Relaxed structures from a DFT study of Ir(CF3C(O)CC(CF3)O)(CO)2 adsorbed on Ir(100)

They can include metastable forms and reference structures, such as a clean host or a free molecule. Learned potentials proposed many of the starting structures, and made any amorphous part.

A slab (C7F6Ir126O4), relaxed in rev-vdW-DF2 with the first 75 atoms held:
143
Lattice="13.643 0 0 0 13.643 0 0 0 25" pbc="T T F"
Ir 0 0 6
Ir 2.729 0 6
Ir 5.457 0 6
Ir 8.186 0 6
Ir 10.914 0 6
Ir 0 2.729 6
Ir 2.729 2.729 6
Ir 5.457 2.729 6
Ir 8.186 2.729 6
Ir 10.914 2.729 6
Ir 0 5.457 6
Ir 2.729 5.457 6
Ir 5.457 5.457 6
Ir 8.186 5.457 6
Ir 10.914 5.457 6
Ir 0 8.186 6
Ir 2.729 8.186 6
Ir 5.457 8.186 6
Ir 8.186 8.186 6
Ir 10.914 8.186 6
Ir 0 10.914 6
Ir 2.729 10.914 6
Ir 5.457 10.914 6
Ir 8.186 10.914 6
Ir 10.914 10.914 6
Ir 1.364 1.364 7.929
Ir 4.093 1.364 7.929
Ir 6.822 1.364 7.929
Ir 9.55 1.364 7.929
Ir 12.279 1.364 7.929
Ir 1.364 4.093 7.929
Ir 4.093 4.093 7.929
Ir 6.822 4.093 7.929
Ir 9.55 4.093 7.929
Ir 12.279 4.093 7.929
Ir 1.364 6.822 7.929
Ir 4.093 6.822 7.929
Ir 6.822 6.822 7.929
Ir 9.55 6.822 7.929
Ir 12.279 6.822 7.929
Ir 1.364 9.55 7.929
Ir 4.093 9.55 7.929
Ir 6.822 9.55 7.929
Ir 9.55 9.55 7.929
Ir 12.279 9.55 7.929
Ir 1.364 12.279 7.929
Ir 4.093 12.279 7.929
Ir 6.822 12.279 7.929
Ir 9.55 12.279 7.929
Ir 12.279 12.279 7.929
Ir 0 0 9.859
Ir 2.729 0 9.859
Ir 5.457 0 9.859
Ir 8.186 0 9.859
Ir 10.914 0 9.859
Ir 0 2.729 9.859
Ir 2.729 2.729 9.859
Ir 5.457 2.729 9.859
Ir 8.186 2.729 9.859
Ir 10.914 2.729 9.859
Ir 0 5.457 9.859
Ir 2.729 5.457 9.859
Ir 5.457 5.457 9.859
Ir 8.186 5.457 9.859
Ir 10.914 5.457 9.859
Ir 0 8.186 9.859
Ir 2.729 8.186 9.859
Ir 5.457 8.186 9.859
Ir 8.186 8.186 9.859
Ir 10.914 8.186 9.859
Ir 0 10.914 9.859
Ir 2.729 10.914 9.859
Ir 5.457 10.914 9.859
Ir 8.186 10.914 9.859
Ir 10.914 10.914 9.859
Ir 1.352 1.354 11.801
Ir 4.094 1.37 11.821
Ir 6.815 1.375 11.823
Ir 9.545 1.362 11.806
Ir 12.273 1.36 11.802
Ir 1.355 4.08 11.799
Ir 4.087 4.09 11.796
Ir 6.825 4.096 11.812
Ir 9.555 4.09 11.801
Ir 12.275 4.089 11.804
Ir 1.369 6.812 11.819
Ir 4.09 6.804 11.843
Ir 6.819 6.831 11.812
Ir 9.556 6.829 11.798
Ir 12.28 6.823 11.808
Ir 1.382 9.531 11.832
Ir 4.105 9.549 11.819
Ir 12.284 9.55 11.809
Ir 6.827 9.551 11.811
Ir 9.552 9.556 11.805
Ir 1.363 12.274 11.808
Ir 4.09 12.282 11.813
Ir 6.82 12.286 11.807
Ir 9.547 12.28 11.809
Ir 12.275 12.277 11.803
Ir 2.718 0.009 13.625
Ir 5.458 0.001 13.633
Ir 8.182 0.006 13.629
Ir 10.912 0.002 13.626
Ir 8.192 2.733 13.633
Ir 10.908 2.726 13.628
Ir 13.618 2.716 13.618
Ir 13.64 5.447 13.621
Ir 8.231 5.463 13.612
Ir 10.921 5.456 13.623
Ir 8.198 8.197 13.629
Ir 10.907 8.186 13.625
Ir 13.616 8.181 13.627
Ir 2.729 10.938 13.628
Ir 5.467 10.928 13.63
Ir 8.187 10.921 13.629
Ir 10.915 10.915 13.627
Ir 13.638 10.918 13.628
Ir 13.637 13.637 13.625
Ir 2.697 2.701 13.692
Ir 5.424 2.751 13.706
Ir 5.554 5.504 13.661
Ir 5.478 8.21 13.679
Ir 2.722 5.413 13.751
Ir 2.68 8.227 13.758
C 3.204 3.934 15.243
C 4.689 3.733 15.503
O 5.397 4.963 15.632
Ir 4.141 6.821 15.612
C 2.654 8.244 15.745
C 2.438 4.563 16.32
F 0.886 2.72 16.53
O 2.094 8.714 16.669
F 4.312 1.73 16.756
C 5 2.893 16.759
F 6.315 2.611 16.855
F 0.112 4.74 16.867
O 2.836 5.62 16.896
C 5.205 7.742 16.869
C 1.193 3.943 17.007
O 5.866 8.338 17.596
F 4.649 3.564 17.888
F 1.453 3.816 18.321

A slab (C7F6Ir126O4), relaxed in rev-vdW-DF2 with the first 75 atoms held:
143
Lattice="13.643 0 0 0 13.643 0 0 0 25" pbc="T T F"
Ir 0 0 6
Ir 2.729 0 6
Ir 5.457 0 6
Ir 8.186 0 6
Ir 10.914 0 6
Ir 0 2.729 6
Ir 2.729 2.729 6
Ir 5.457 2.729 6
Ir 8.186 2.729 6
Ir 10.914 2.729 6
Ir 0 5.457 6
Ir 2.729 5.457 6
Ir 5.457 5.457 6
Ir 8.186 5.457 6
Ir 10.914 5.457 6
Ir 0 8.186 6
Ir 2.729 8.186 6
Ir 5.457 8.186 6
Ir 8.186 8.186 6
Ir 10.914 8.186 6
Ir 0 10.914 6
Ir 2.729 10.914 6
Ir 5.457 10.914 6
Ir 8.186 10.914 6
Ir 10.914 10.914 6
Ir 1.364 1.364 7.929
Ir 4.093 1.364 7.929
Ir 6.822 1.364 7.929
Ir 9.55 1.364 7.929
Ir 12.279 1.364 7.929
Ir 1.364 4.093 7.929
Ir 4.093 4.093 7.929
Ir 6.822 4.093 7.929
Ir 9.55 4.093 7.929
Ir 12.279 4.093 7.929
Ir 1.364 6.822 7.929
Ir 4.093 6.822 7.929
Ir 6.822 6.822 7.929
Ir 9.55 6.822 7.929
Ir 12.279 6.822 7.929
Ir 1.364 9.55 7.929
Ir 4.093 9.55 7.929
Ir 6.822 9.55 7.929
Ir 9.55 9.55 7.929
Ir 12.279 9.55 7.929
Ir 1.364 12.279 7.929
Ir 4.093 12.279 7.929
Ir 6.822 12.279 7.929
Ir 9.55 12.279 7.929
Ir 12.279 12.279 7.929
Ir 0 0 9.859
Ir 2.729 0 9.859
Ir 5.457 0 9.859
Ir 8.186 0 9.859
Ir 10.914 0 9.859
Ir 0 2.729 9.859
Ir 2.729 2.729 9.859
Ir 5.457 2.729 9.859
Ir 8.186 2.729 9.859
Ir 10.914 2.729 9.859
Ir 0 5.457 9.859
Ir 2.729 5.457 9.859
Ir 5.457 5.457 9.859
Ir 8.186 5.457 9.859
Ir 10.914 5.457 9.859
Ir 0 8.186 9.859
Ir 2.729 8.186 9.859
Ir 5.457 8.186 9.859
Ir 8.186 8.186 9.859
Ir 10.914 8.186 9.859
Ir 0 10.914 9.859
Ir 2.729 10.914 9.859
Ir 5.457 10.914 9.859
Ir 8.186 10.914 9.859
Ir 10.914 10.914 9.859
Ir 1.363 1.358 11.813
Ir 4.106 1.379 11.793
Ir 6.826 1.365 11.802
Ir 9.55 1.367 11.806
Ir 12.28 1.362 11.814
Ir 1.356 4.095 11.798
Ir 4.095 4.09 11.801
Ir 6.831 4.093 11.799
Ir 9.549 4.098 11.804
Ir 12.273 4.098 11.804
Ir 1.372 6.825 11.807
Ir 4.096 6.811 11.816
Ir 6.815 6.83 11.812
Ir 9.552 6.823 11.804
Ir 12.27 6.823 11.802
Ir 1.37 9.55 11.828
Ir 4.102 9.535 11.805
Ir 6.807 9.558 11.825
Ir 9.552 9.556 11.806
Ir 12.275 9.559 11.813
Ir 1.365 12.264 11.819
Ir 4.088 12.278 11.833
Ir 6.818 12.275 11.815
Ir 9.548 12.28 11.81
Ir 12.288 12.278 11.831
Ir 2.729 0.009 13.635
Ir 5.457 0.023 13.62
Ir 8.181 0.005 13.627
Ir 10.89 0.009 13.628
Ir 2.734 2.728 13.618
Ir 5.46 2.73 13.624
Ir 8.184 2.73 13.626
Ir 10.905 2.736 13.625
Ir 13.641 2.769 13.616
Ir 2.727 5.429 13.619
Ir 5.465 5.438 13.618
Ir 8.187 5.456 13.626
Ir 10.913 5.457 13.628
Ir 13.64 5.468 13.623
Ir 8.209 8.186 13.625
Ir 10.911 8.187 13.628
Ir 13.614 8.182 13.624
Ir 8.188 10.92 13.633
Ir 10.907 10.914 13.632
Ir 2.626 8.135 13.674
Ir 5.559 8.166 13.665
Ir 2.73 10.896 13.739
Ir 5.485 10.925 13.724
Ir 13.635 10.89 13.678
Ir 13.584 0.095 13.753
O 4.157 8.275 15.238
C 4.186 10.705 15.372
Ir 1.29 12.301 15.523
C 0.207 0.34 15.777
C 3.845 9.407 15.843
C 4.156 11.807 16.35
O 13.485 1.053 16.64
O 3.2 12.575 16.572
C 0.367 11.345 16.841
F 6.092 13.129 16.846
F 2.059 8.386 17.05
C 3.207 9.074 17.205
F 6.223 10.973 17.224
C 5.401 12.042 17.252
O 13.411 10.772 17.644
F 4.063 8.31 17.915
F 2.94 10.176 17.939
F 5.015 12.245 18.522

A slab (C7F6Ir126O4), relaxed in rev-vdW-DF2 with the first 75 atoms held:
143
Lattice="13.643 0 0 0 13.643 0 0 0 25" pbc="T T F"
Ir 0 0 6
Ir 2.729 0 6
Ir 5.457 0 6
Ir 8.186 0 6
Ir 10.914 0 6
Ir 0 2.729 6
Ir 2.729 2.729 6
Ir 5.457 2.729 6
Ir 8.186 2.729 6
Ir 10.914 2.729 6
Ir 0 5.457 6
Ir 2.729 5.457 6
Ir 5.457 5.457 6
Ir 8.186 5.457 6
Ir 10.914 5.457 6
Ir 0 8.186 6
Ir 2.729 8.186 6
Ir 5.457 8.186 6
Ir 8.186 8.186 6
Ir 10.914 8.186 6
Ir 0 10.914 6
Ir 2.729 10.914 6
Ir 5.457 10.914 6
Ir 8.186 10.914 6
Ir 10.914 10.914 6
Ir 1.364 1.364 7.929
Ir 4.093 1.364 7.929
Ir 6.822 1.364 7.929
Ir 9.55 1.364 7.929
Ir 12.279 1.364 7.929
Ir 1.364 4.093 7.929
Ir 4.093 4.093 7.929
Ir 6.822 4.093 7.929
Ir 9.55 4.093 7.929
Ir 12.279 4.093 7.929
Ir 1.364 6.822 7.929
Ir 4.093 6.822 7.929
Ir 6.822 6.822 7.929
Ir 9.55 6.822 7.929
Ir 12.279 6.822 7.929
Ir 1.364 9.55 7.929
Ir 4.093 9.55 7.929
Ir 6.822 9.55 7.929
Ir 9.55 9.55 7.929
Ir 12.279 9.55 7.929
Ir 1.364 12.279 7.929
Ir 4.093 12.279 7.929
Ir 6.822 12.279 7.929
Ir 9.55 12.279 7.929
Ir 12.279 12.279 7.929
Ir 0 0 9.859
Ir 2.729 0 9.859
Ir 5.457 0 9.859
Ir 8.186 0 9.859
Ir 10.914 0 9.859
Ir 0 2.729 9.859
Ir 2.729 2.729 9.859
Ir 5.457 2.729 9.859
Ir 8.186 2.729 9.859
Ir 10.914 2.729 9.859
Ir 0 5.457 9.859
Ir 2.729 5.457 9.859
Ir 5.457 5.457 9.859
Ir 8.186 5.457 9.859
Ir 10.914 5.457 9.859
Ir 0 8.186 9.859
Ir 2.729 8.186 9.859
Ir 5.457 8.186 9.859
Ir 8.186 8.186 9.859
Ir 10.914 8.186 9.859
Ir 0 10.914 9.859
Ir 2.729 10.914 9.859
Ir 5.457 10.914 9.859
Ir 8.186 10.914 9.859
Ir 10.914 10.914 9.859
Ir 1.365 1.362 11.809
Ir 4.091 1.359 11.806
Ir 6.818 1.369 11.801
Ir 9.558 1.37 11.798
Ir 12.285 1.366 11.805
Ir 1.363 4.089 11.803
Ir 4.089 4.088 11.802
Ir 6.818 4.089 11.804
Ir 9.551 4.094 11.808
Ir 12.278 4.098 11.809
Ir 1.36 6.821 11.808
Ir 4.082 6.809 11.801
Ir 6.808 6.812 11.8
Ir 9.54 6.826 11.819
Ir 12.26 6.84 11.832
Ir 1.368 9.547 11.813
Ir 6.818 9.545 11.796
Ir 9.533 9.546 11.844
Ir 4.098 9.551 11.821
Ir 12.277 9.562 11.819
Ir 1.371 12.277 11.807
Ir 4.104 12.272 11.823
Ir 6.824 12.282 11.812
Ir 9.56 12.277 11.812
Ir 12.28 12.284 11.811
Ir 0.006 0.001 13.629
Ir 5.461 0.006 13.633
Ir 8.192 0.045 13.612
Ir 10.925 0.012 13.629
Ir 0.001 2.729 13.627
Ir 2.73 2.726 13.626
Ir 5.454 2.722 13.628
Ir 8.184 2.735 13.623
Ir 10.915 2.722 13.625
Ir 5.444 5.432 13.618
Ir 10.91 5.43 13.627
Ir 0.003 5.453 13.628
Ir 2.723 5.451 13.625
Ir 8.175 5.454 13.621
Ir 0.024 8.187 13.628
Ir 2.738 8.176 13.625
Ir 0.013 10.924 13.63
Ir 2.729 10.915 13.633
Ir 2.734 13.639 13.629
Ir 5.429 8.155 13.692
Ir 5.48 10.882 13.706
Ir 10.939 10.936 13.679
Ir 8.233 11.011 13.661
Ir 10.956 8.137 13.759
Ir 8.142 8.179 13.752
C 6.661 8.662 15.244
C 6.462 10.147 15.503
Ir 9.549 9.599 15.612
O 7.692 10.854 15.631
C 10.974 8.113 15.746
C 7.296 7.894 16.315
F 5.458 6.335 16.527
O 11.446 7.554 16.67
F 4.457 9.776 16.755
C 5.622 10.46 16.758
F 7.483 5.566 16.852
O 8.351 8.294 16.894
C 10.47 10.662 16.87
F 5.343 11.776 16.854
C 6.683 6.645 16.999
O 11.065 11.322 17.598
F 6.292 10.108 17.887
F 6.561 6.899 18.315

A slab (C7F6Ir126O4), relaxed in rev-vdW-DF2 with the first 75 atoms held:
143
Lattice="13.643 0 0 0 13.643 0 0 0 25" pbc="T T F"
Ir 0 0 6
Ir 2.729 0 6
Ir 5.457 0 6
Ir 8.186 0 6
Ir 10.914 0 6
Ir 0 2.729 6
Ir 2.729 2.729 6
Ir 5.457 2.729 6
Ir 8.186 2.729 6
Ir 10.914 2.729 6
Ir 0 5.457 6
Ir 2.729 5.457 6
Ir 5.457 5.457 6
Ir 8.186 5.457 6
Ir 10.914 5.457 6
Ir 0 8.186 6
Ir 2.729 8.186 6
Ir 5.457 8.186 6
Ir 8.186 8.186 6
Ir 10.914 8.186 6
Ir 0 10.914 6
Ir 2.729 10.914 6
Ir 5.457 10.914 6
Ir 8.186 10.914 6
Ir 10.914 10.914 6
Ir 1.364 1.364 7.929
Ir 4.093 1.364 7.929
Ir 6.822 1.364 7.929
Ir 9.55 1.364 7.929
Ir 12.279 1.364 7.929
Ir 1.364 4.093 7.929
Ir 4.093 4.093 7.929
Ir 6.822 4.093 7.929
Ir 9.55 4.093 7.929
Ir 12.279 4.093 7.929
Ir 1.364 6.822 7.929
Ir 4.093 6.822 7.929
Ir 6.822 6.822 7.929
Ir 9.55 6.822 7.929
Ir 12.279 6.822 7.929
Ir 1.364 9.55 7.929
Ir 4.093 9.55 7.929
Ir 6.822 9.55 7.929
Ir 9.55 9.55 7.929
Ir 12.279 9.55 7.929
Ir 1.364 12.279 7.929
Ir 4.093 12.279 7.929
Ir 6.822 12.279 7.929
Ir 9.55 12.279 7.929
Ir 12.279 12.279 7.929
Ir 0 0 9.859
Ir 2.729 0 9.859
Ir 5.457 0 9.859
Ir 8.186 0 9.859
Ir 10.914 0 9.859
Ir 0 2.729 9.859
Ir 2.729 2.729 9.859
Ir 5.457 2.729 9.859
Ir 8.186 2.729 9.859
Ir 10.914 2.729 9.859
Ir 0 5.457 9.859
Ir 2.729 5.457 9.859
Ir 5.457 5.457 9.859
Ir 8.186 5.457 9.859
Ir 10.914 5.457 9.859
Ir 0 8.186 9.859
Ir 2.729 8.186 9.859
Ir 5.457 8.186 9.859
Ir 8.186 8.186 9.859
Ir 10.914 8.186 9.859
Ir 0 10.914 9.859
Ir 2.729 10.914 9.859
Ir 5.457 10.914 9.859
Ir 8.186 10.914 9.859
Ir 10.914 10.914 9.859
Ir 1.364 1.362 11.801
Ir 4.101 1.368 11.798
Ir 6.825 1.368 11.804
Ir 9.551 1.369 11.804
Ir 12.27 1.366 11.799
Ir 1.367 4.087 11.824
Ir 4.079 4.1 11.811
Ir 6.827 4.094 11.801
Ir 9.546 4.093 11.805
Ir 12.286 4.106 11.82
Ir 1.354 6.806 11.799
Ir 4.084 6.83 11.814
Ir 6.824 6.828 11.806
Ir 9.542 6.824 11.801
Ir 12.289 6.82 11.829
Ir 4.093 9.541 11.81
Ir 6.808 9.548 11.831
Ir 12.279 9.544 11.812
Ir 1.375 9.553 11.83
Ir 9.544 9.556 11.804
Ir 1.357 12.293 11.797
Ir 4.094 12.27 11.82
Ir 6.817 12.274 11.817
Ir 9.548 12.283 11.807
Ir 12.275 12.28 11.8
Ir 2.723 0.001 13.622
Ir 5.458 0.038 13.618
Ir 8.192 0.007 13.625
Ir 10.917 0.001 13.625
Ir 13.641 0.002 13.622
Ir 2.734 2.708 13.62
Ir 5.459 2.738 13.623
Ir 8.185 2.729 13.628
Ir 10.912 2.727 13.627
Ir 13.637 2.701 13.621
Ir 5.479 5.455 13.616
Ir 8.182 5.459 13.628
Ir 10.879 5.457 13.626
Ir 8.187 8.184 13.629
Ir 10.892 8.195 13.624
Ir -0.001 10.941 13.616
Ir 2.732 10.911 13.647
Ir 8.206 10.921 13.629
Ir 10.916 10.919 13.625
Ir 2.852 5.45 13.681
Ir 13.525 5.413 13.729
Ir 5.457 8.152 13.659
Ir 13.577 8.226 13.714
Ir 2.69 8.158 13.76
Ir 5.504 10.999 13.762
O 1.409 5.524 15.2
C 1.277 7.971 15.322
Ir 4.204 9.497 15.531
C 0.699 6.627 15.559
C 5.212 11.236 15.775
C 1.336 9.024 16.351
O 5.529 11.965 16.644
F 12.19 6.63 16.687
O 2.399 9.603 16.673
C 13.48 6.277 16.807
C 5.197 8.556 16.808
F 12.586 9.157 16.817
F 0.11 10.996 16.796
F 13.52 4.961 17.065
C 0.14 9.679 17.116
O 5.821 7.981 17.59
F 0.35 6.92 17.894
F 0.335 9.587 18.443

A slab (C7F6Ir126O4), relaxed in rev-vdW-DF2 with the first 75 atoms held:
143
Lattice="13.643 0 0 0 13.643 0 0 0 25" pbc="T T F"
Ir 0 0 6
Ir 2.729 0 6
Ir 5.457 0 6
Ir 8.186 0 6
Ir 10.914 0 6
Ir 0 2.729 6
Ir 2.729 2.729 6
Ir 5.457 2.729 6
Ir 8.186 2.729 6
Ir 10.914 2.729 6
Ir 0 5.457 6
Ir 2.729 5.457 6
Ir 5.457 5.457 6
Ir 8.186 5.457 6
Ir 10.914 5.457 6
Ir 0 8.186 6
Ir 2.729 8.186 6
Ir 5.457 8.186 6
Ir 8.186 8.186 6
Ir 10.914 8.186 6
Ir 0 10.914 6
Ir 2.729 10.914 6
Ir 5.457 10.914 6
Ir 8.186 10.914 6
Ir 10.914 10.914 6
Ir 1.364 1.364 7.929
Ir 4.093 1.364 7.929
Ir 6.822 1.364 7.929
Ir 9.55 1.364 7.929
Ir 12.279 1.364 7.929
Ir 1.364 4.093 7.929
Ir 4.093 4.093 7.929
Ir 6.822 4.093 7.929
Ir 9.55 4.093 7.929
Ir 12.279 4.093 7.929
Ir 1.364 6.822 7.929
Ir 4.093 6.822 7.929
Ir 6.822 6.822 7.929
Ir 9.55 6.822 7.929
Ir 12.279 6.822 7.929
Ir 1.364 9.55 7.929
Ir 4.093 9.55 7.929
Ir 6.822 9.55 7.929
Ir 9.55 9.55 7.929
Ir 12.279 9.55 7.929
Ir 1.364 12.279 7.929
Ir 4.093 12.279 7.929
Ir 6.822 12.279 7.929
Ir 9.55 12.279 7.929
Ir 12.279 12.279 7.929
Ir 0 0 9.859
Ir 2.729 0 9.859
Ir 5.457 0 9.859
Ir 8.186 0 9.859
Ir 10.914 0 9.859
Ir 0 2.729 9.859
Ir 2.729 2.729 9.859
Ir 5.457 2.729 9.859
Ir 8.186 2.729 9.859
Ir 10.914 2.729 9.859
Ir 0 5.457 9.859
Ir 2.729 5.457 9.859
Ir 5.457 5.457 9.859
Ir 8.186 5.457 9.859
Ir 10.914 5.457 9.859
Ir 0 8.186 9.859
Ir 2.729 8.186 9.859
Ir 5.457 8.186 9.859
Ir 8.186 8.186 9.859
Ir 10.914 8.186 9.859
Ir 0 10.914 9.859
Ir 2.729 10.914 9.859
Ir 5.457 10.914 9.859
Ir 8.186 10.914 9.859
Ir 10.914 10.914 9.859
Ir 1.369 1.365 11.81
Ir 4.084 1.369 11.817
Ir 6.819 1.367 11.805
Ir 9.55 1.356 11.799
Ir 12.282 1.372 11.814
Ir 1.345 4.096 11.804
Ir 4.098 4.087 11.813
Ir 6.805 4.105 11.833
Ir 9.544 4.092 11.807
Ir 12.264 4.078 11.805
Ir 1.359 6.829 11.798
Ir 4.108 6.846 11.806
Ir 6.811 6.805 11.838
Ir 9.554 6.822 11.81
Ir 1.359 9.548 11.814
Ir 6.828 9.549 11.806
Ir 9.557 9.549 11.808
Ir 12.278 9.547 11.817
Ir 4.111 9.569 11.79
Ir 1.367 12.274 11.812
Ir 4.09 12.287 11.807
Ir 6.825 12.281 11.806
Ir 9.55 12.277 11.81
Ir 12.275 12.27 11.804
Ir 12.31 6.805 11.852
Ir 8.184 0.003 13.626
Ir 5.461 2.702 13.632
Ir 8.184 2.723 13.629
Ir 10.891 2.718 13.626
Ir 10.91 5.447 13.63
Ir 2.756 5.465 13.597
Ir 8.207 5.454 13.636
Ir 2.756 8.235 13.637
Ir 5.468 8.222 13.626
Ir 8.192 8.188 13.63
Ir 10.908 8.185 13.636
Ir 2.74 10.922 13.622
Ir 5.464 10.926 13.626
Ir 8.187 10.913 13.627
Ir 10.913 10.913 13.632
Ir 13.641 10.916 13.63
Ir 2.731 13.641 13.635
Ir 5.456 13.641 13.626
Ir 10.912 13.638 13.628
Ir 13.635 13.622 13.617
Ir 13.616 2.63 13.667
Ir 2.699 2.76 13.73
Ir 5.465 5.447 13.725
Ir 0.01 8.198 13.678
Ir 13.632 5.493 13.75
O 0.436 3.906 15.235
C 1.81 3.681 15.534
C 2.613 4.951 15.575
Ir 1.49 6.861 15.561
O 4.968 5.461 15.758
C 3.852 5.202 16.301
F 1.304 1.522 16.473
C 2.424 8.154 16.576
C 1.841 2.731 16.747
C 0.108 6.511 16.804
F 3.116 2.53 17.156
O 2.913 8.976 17.22
O 12.894 6.342 17.552
F 1.137 3.24 17.782
C 3.962 5.314 17.843
F 4.48 6.52 18.167
F 4.795 4.369 18.32
F 2.774 5.194 18.458
